Computed values

Calculations on ScNbO2 (space group R-3m) with revPBE yield an electronic density of states near the Fermi level (within about 0.2 eV) of 0.354 states/eV per atom and an average band velocity magnitude at EF of 5.703 10⁵ m/s. Calculations on FePtNi (space group P3m1) ((0001) in-plane biaxial strain of +2%) with optB86b-vdW yield an electronic density of states near the Fermi level (within about 0.2 eV) of 0.965 states/eV per atom, an average band velocity magnitude at EF of 3.610 10⁵ m/s, a spin polarization ratio near the Fermi energy of -60.97 %, a maximum local spin moment of 2.826 μ_B, an E_strain of 12.70 meV per atom and an average in-plane stress (tensile positive) of 7.523 GPa.